thermal ALD of Ru on Ru(0001) using RuCp2/O₃/H₂ cycles, doses: 10 Pa for 2 s then 100 Pa for 10 s then 100 Pa for 10 s, with 5 s purges
functional: a mean-field microkinetic model on optB88-vdW//rev-vdW-DF2 (worse than guessing on published processes)
remark: this model missed its lab check; the model has no sink for the precursor's carbon, so any that stays limits growth; no growth of Ru, with solid C favoured; that may be false, as this functional puts deposition too far uphill
net GPC (Ru, 200 °C): 0.00 atoms/nm²

amorphous Si3N4 with 4.3 NH2 and 4.3 NH per nm², inhibitor layer of chlorotrimethylsilane (bound by SiMe3Cl + H* → SiC3H9* + HCl), 1.16 nm² cell
functional: rev-vdW-DF2//r2SCAN+rVV10
remark: r2SCAN+rVV10 missed its lab check on layers' densities and losses; one patch of a glass that a learned potential made; the full layer is unfavourable at 200 °C and 100 Pa; the slab has a lower form; this layer may not form
ΔE_rxn per added molecule, 1.7 → 2.6 nm⁻²: 0.63 eV
ΔE_rxn per added molecule, 2.6 → 3.4 nm⁻²: 1.10 eV

low-density a-InGaZnO₄ (ρ = 4.75 g/cm³), In atom (neighbours O at 2.13, 2.14, 2.14, 2.23 and 2.29 Å; H at 1.90 Å; nearest metal Zn at 2.99 Å; 1.9 Å from the defect) at interstitial H (charge -1; as H on metal; nearest metals In at 1.9 Å, In at 1.9 Å, Ga at 3.2 Å, Ga at 3.2 Å and Zn at 3.3 Å)
functional: HSE06 ΔSCF on r2SCAN geometries
remark: not checked against measurements; a learned potential made the glass; usually not the lowest form at this charge; includes a lasting rearrangement of the glass; without the cell's charged background, about 0.2 eV higher per unit of positive charge
core-electron binding energy shift ΔCEBE of In 3d from the In mean in the defect-free film: -0.28 eV

bare TiN(100) against amorphous HfO₂ terminated by 6.7 OH per nm², initial uptake of tetrakis(dimethylamido)hafnium after the inhibitor butanal (100 Pa; a layer with a one-molecule gap in each cell wherever it stays), partial pressure of the precursor: 10 Pa
functional: transition-state theory on optB88-vdW//r2SCAN+rVV10 (no better than guessing on published processes)
remark: r2SCAN+rVV10 missed its lab check on sticking probabilities; first steps on ideal surfaces, not a film's selectivity; one patch of a glass that a learned potential made; the limits are for a further step that takes 1 s or no time; this approach missed its lab check on selectivity; uptake on HfO2 is rough; uptake on TiN(100) is rough
lower end of the estimated range of log10 of the TiN(100) versus HfO₂ uptake-rate ratio at 150 °C: -28.0
lower end of the estimated range of log10 of the TiN(100) versus HfO₂ uptake-rate ratio at 250 °C: -24.9
lower end of the estimated range of log10 of the TiN(100) versus HfO₂ uptake-rate ratio at 350 °C: -22.8
log10 of the TiN(100)/HfO₂ uptake rate ratio, upper limit, at 150 °C: -20.8
log10 of the TiN(100)/HfO₂ uptake rate ratio, upper limit, at 250 °C: -19.0
log10 of the TiN(100)/HfO₂ uptake rate ratio, upper limit, at 350 °C: -17.8